Calculated properties

gas-phase abstraction Ni(EtCp)2 + H → Ni(cyclo[C(CH2CH2)CHCHCHCH])(EtCp) + H2 by ωB97X-D3(BJ) -> Hirshfeld charge q(Ni) in the first product 0.19 e, length of the new H-H bond in the second product 0.76 Å, Mayer bond order of the newly formed hydrogen–hydrogen bond in the second product 1.00
gas-phase abstraction Ni(tmeda)Cl2 + CH3 → Ni(CH3N(CH3)CH2CHN(CH3)CH3)Cl2 + CH4, tmeda: tetramethylethylenediamine by ωB97X-D3(BJ) (remark: spin-contaminated) -> Hirshfeld charge q(Ni) in the first product 0.19 e
the gas-phase abstraction Ni(tmeda)Cl2 + OH → Ni(CH3N(CH3)CH2CHN(CH3)CH3)Cl2 + H2O, tmeda: tetramethylethylenediamine by ωB97X-D3(BJ) (remark: spin-contaminated) -> Hirshfeld charge q(Ni) in the first product 0.19 e
gas-phase abstraction Ni(tmeda)Cl2 + H → Ni(CH3N(CH2)CH2CH2N(CH3)CH3)Cl2 + H2, tmeda: tetramethylethylenediamine by ωB97X-D3(BJ) (remark: spin-contaminated) -> Hirshfeld charge q(Ni) in the first product 0.20 e